Simulation summary

hexagonal GaN, complex of an iron dopant on a gallium site and a silicon dopant on a gallium site, C1 geometry, q = +1
functional: PBEsol at r2SCAN's lattice
mean distance from Si to 4 N neighbours (for the defect's Si): 1.788 Å